Computed values

Cs2RbMg12As9 (Cmmm); DFT-HSE06; E_form -0.78 eV per atom
monoclinic Cd3SeTe2 (Cc, #9); DFT-r2SCAN; E_form -0.63 eV per atom
tetragonal CrMo8 (I4/mmm, #139); vdW-DF-C09 (remark: doubtful: it includes the strain energy of another functional's geometry); E_form 0.03 eV per atom
monoclinic Cd6SSe2Te3 (Cm, #8); r2SCAN+D4 (remark: doubtful: it includes the strain energy of another functional's geometry); E_form -0.64 eV per atom
hexagonal titanium diselenide (P63/mmc, #194), nanosheet, 1 ML; DFT (LDA) (remark: doubtful: it includes the strain energy of another functional's geometry); E_form -1.11 eV per atom
YGaN2 (P3m1); DFT-HSE06; E_form -0.93 eV per atom
hexagonal Pt3Ti3Ge2Si (P-62m, #189); DFT-r2SCAN; E_form -0.89 eV per atom
Sn2PtS4Se2 (Cm), sheet, 1 layer; rVV10; E_form -0.34 eV per atom
orthorhombic SrBaSi (Pnma, #62); DFT-PBEsol; E_form -0.39 eV per atom
hexagonal titanium disulfide (P63mc, #186), nanosheet, 1 ML; r2SCAN+D3(BJ); E_form -1.50 eV per atom
orthorhombic ordered InAs0.5Sb0.5 (Pmc21, #26); r2SCAN+SOC (remark: doubtful: it includes the strain energy of another functional's geometry); E_form -0.30 eV per atom
tetragonal Pd2RhV2 (I4/mmm, #139); PET-OMat-S (machine-learned potential); E_form -0.32 eV per atom
tetragonal calcium titanate perovskite; DFT-PBEsol; E_form -3.26 eV per atom [measured: CaTiO3 (perovskite, Pnma): formation enthalpy -1660.8 kJ/mol (298 K)]
monoclinic SnHgCu2SeS3 (Cm, #8); SOGGA; E_form -0.29 eV per atom
Mg5Pd (P4/mmm); DFT-r2SCAN; E_form -0.25 eV per atom
monoclinic ZrTl2Cl4Br2 (C2/m, #12); WC (remark: doubtful: it includes the strain energy of another functional's geometry); E_form -1.43 eV per atom